| Compound | Space group | Case | Functional | Remark | Electron effective mass [mₑ] |
|---|---|---|---|---|---|
| Mg3ZnSe4 | Cmmm | - | DFT (PBEsol) | - | 0.24 |
| ordered Si0.5Ge0.5TeI | No. 2 | - | r2SCAN+rVV10 | - | 0.17 |
| Sc2 Se3 | No. 166 | - | r2SCAN+D3(BJ) | - | 0.63 |
| O6 Se1 Sr3 | No. 148 | - | DFT (r2SCAN) | - | 0.56 |
| Ca1 Mn1 O6 Si2 | No. 148 | - | DFT (PBEsol) | - | 0.40 |
| Cu1 La2 Li1 O2 Te2 | No. 115 | - | DFT (r2SCAN) | doubtful | 0.58 |
| NaAlSbH | R3m | - | DFT (PBEsol) | - | 0.32 |
| ordered Mg0.25Cd0.25Zn0.5Se | No. 121 | - | DFT (PBEsol) | - | 0.11 |
| Cs1 H2 I1 S1 | No. 51 | - | DFT (r2SCAN) | - | 0.47 |
| Ca1 Li1 N1 | No. 131 | - | DFT (r2SCAN) | - | 0.30 |
| Ca2 O6 Sc1 Ta1 | No. 123 | - | DFT (PBEsol) | - | 0.57 |
| Ba4 Po1 Te3 | No. 221 | - | LDA (VWN) | - | 0.37 |
| TlMgGaCl6 | P312 | - | DFT (PBEsol) | - | 1.16 |
| Sr3Ca3SnS8 | R-3m | - | DFT (PBEsol) | - | 0.35 |
| B4 Ga1 P4 Sb1 | No. 82 | - | DFT (r2SCAN) | - | 0.31 |
| Br1 Ca3 I2 P1 | No. 6 | - | DFT (PBEsol) | doubtful: it relaxed to a cell whose proportions differ from the given one's by over 8% | 0.68 |
| B1 In3 N5 Sc1 | No. 160 | - | DFT-LDA | - | 0.12 |
| MgZn3STe3 | Pmm2 | - | DFT (PBEsol) | - | 0.13 |
| Ba2 O6 Sb1 Y1 | No. 148 | - | DFT-LDA | - | 0.44 |
| ordered CuIn0.5Al0.5Te2 | No. 82 | - | DFT (PBEsol) | - | 0.06 |
| Al1 Ga4 P6 Y1 | No. 156 | - | DFT-LDA | doubtful | 0.91 |
| Cd1 Cs1 Ga1 Hg1 Se4 | No. 5 | - | DFT-LDA | - | 0.17 |
| Mo1 Re2 S5 Se1 | No. 8 | - | DFT (r2SCAN) | - | 0.81 |
| Cs1 Li1 Se1 | No. 131 | - | DFT (PBEsol) | - | 0.32 |
| Ca4 Se3 Sr2 Te3 | No. 12 | - | MS0 | doubtful | 0.39 |
| As1 Ga1 O3 | No. 160 | - | r2SCAN+D3(BJ)-ATM | - | 0.38 |
| ordered Cs0.5Rb0.5CaP | No. 99 | - | hybrid DFT (HSE06) | - | 0.27 |
| BaMgLa2O5 | Immm | - | DFT (r2SCAN) | - | 0.85 |
| KNa2SbO4 | I-42m | - | TASK | - | 0.71 |
| LiCu2PSe4 | I-42m | - | r2SCAN+D4+SOC | - | 0.85 |
| Ga1 P1 S1 Si1 | No. 156 | - | MGGAC | - | 0.48 |
| C2 Ca1 N4 Zn1 | No. 166 | m/n superlattice, m = 1, n = 1 | DFT (PBEsol) | - | 0.69 |